Computed values

silicon [Fd-3m], B interstitial at the perfect screw dislocation, Burgers vector 1/2⟨110⟩, line along ⟨110⟩, core structure: glide set, reconstructed with a double period, one defect per 15.4 Å of line by DFT-r2SCAN → distance between boron and its closest atom in the bulk, charge +1 2.02 Å, net charge on the boron atom from Löwdin population analysis, for the bulk defect with total charge +1 -0.68 e